{"formula": "Cs2 O5 Zr2", "sg": "C2/m, No. 12", "xc": "r2SCAN", "net spin moment [μ_B/atom]": 0.00}
{"formula": "Ge1 Hf1 S4", "sg": "P2/m, No. 10", "xc": "r²SCAN+rVV10", "net spin moment [μ_B/atom]": 0.00}
{"formula": "BaThSb", "sg": "I4/mmm", "xc": "r²SCAN+rVV10", "net spin moment [μ_B/atom]": 0.00}
{"formula": "Ge2 La1 Pt2", "sg": "I4/mmm, No. 139", "xc": "r2SCAN", "net spin moment [μ_B/atom]": 0.00}
{"formula": "Al1 S4 Si1 Tl1", "sg": "I222, No. 23", "xc": "HSE06", "net spin moment [μ_B/atom]": 0.00}
{"formula": "Y2Pt", "sg": "Pnma", "xc": "r2SCAN", "net spin moment [μ_B/atom]": 0.00}
{"formula": "C1 Sc2 Se1", "sg": "P6_3/mmc, No. 194", "xc": "r2SCAN", "net spin moment [μ_B/atom]": 0.00}
{"formula": "Cl4 Li1 Tl1", "sg": "P2_1/c, No. 14", "xc": "r²SCAN+rVV10", "net spin moment [μ_B/atom]": 0.00}